Computed values

## antiperovskite Mn$_{3}$NPt (Pm$\bar{3}$m)
r2SCAN results
nearest neighbours (Mn–N): 2.00 Å
nearest neighbours (Mn–Pt): 2.82 Å